Simulation summary

W impurity in Au (space group Fm-3m, cubic) was studied in r2SCAN (remark: this method missed its lab check on differences between solutes), where its equilibrium activation energy of diffusion by vacancies, from its most stable site equals 1.83 eV.
Sb impurity in W (space group Pm-3n, cubic) was studied in optB86b-vdW on r²SCAN geometries (remark: the same calculation in r2SCAN missed its lab check on differences between solutes), where its equilibrium activation energy of diffusion by vacancies, from its most stable site equals 5.88 eV.
Sb impurity in Rh (space group Fm-3m, cubic) was studied in r2SCAN (remark: this method missed its lab check on differences between solutes), where its equilibrium activation energy of diffusion by vacancies, from its most stable site equals 3.38 eV.
Dissolved Sc in Ta (space group Im-3m) was studied in PBEsol on r²SCAN geometries (remark: the same calculation in r2SCAN missed its lab check on differences between solutes), where its equilibrium activation energy of diffusion by vacancies, from its most stable site equals 3.54 eV.
Dissolved Si in Al (space group Fm-3m) was studied in PBEsol on r²SCAN geometries (remark: the same calculation in r2SCAN missed its lab check on differences between solutes), where its equilibrium activation energy of diffusion by vacancies, from its most stable site equals 1.22 eV.